amorphous SiO2 with 4.1 OH per nm², reaction [C2F3O2]* + MoCl5 → Cl* + [C2F3O2]MoCl4 at a full inhibitor layer of CF3COOH (bound by CF3COOH + OH* → C2O2F3* + H2O; 3.4 per nm²), less one molecule per cell,, 1.45 nm² cell, gas at 10 Pa
functional: transition-state theory on r²SCAN+rVV10
remark: not checked against measurements; one patch of a glass that a learned potential made; the slab has a lower form; with estimated vibrations
log10 of the prefactor of the reaction from the adsorbed state in s⁻¹ (400 °C): 11.8
log10 of the rate constant of the reaction from the adsorbed state in s⁻¹ (400 °C): -2.5